Formula; Space group; Theory; Remark; net magnetic moment μ [μ_B/atom]
tetragonal Ce2SbTe; P4/mmm; r2SCAN+rVV10; the magnetic order is undecided; 0.00